Calculated properties

crystal	space group	system	method	remark	¹³⁹La A-tensor principal component (smallest in magnitude) [MHz]	intermediate-magnitude principal value of the ¹³⁹La hyperfine tensor [MHz]	eigenvalue of the ¹³⁹La hyperfine interaction tensor with the largest absolute value [MHz]
hexagonal La2O3	P-3m1, No. 164	substitutional Al on the La site (Al_{La}), charge -1, spin 1/2, about Cs symmetry, nucleus: La with 7 O at 2.35 to 2.70 Å, 6.81 Å from the atom with the most spin	HSE06 hybrid DFT	hardly checked against measurements for such a metal; the cell is far too small for this state; the orbital term is left out, and may be large; the isotropic part lacks core polarization	13.1	13.7	14.0